Calculations on HfNi2Cu (I4/mmm) with MACE-MPA-0 (machine-learned potential) (remark: without LO-TO splitting) yield a maximum zone-center phonon frequency (no LO-TO splitting) of 199 cm⁻¹.
Calculations on H5NBr2 (Imm2) (at 2 GPa) with LDA yield a lowest zone-center optical phonon frequency (negative if imaginary) of 75.16 cm⁻¹.